SevenNet-l3i5 (machine-learned potential) predicts that a neutral U antisite on the Sb site (USb) in uranium monoantimonide [Fm-3m] (32-atom supercell, Sb-rich conditions) has a defect formation energy of 3.00 eV.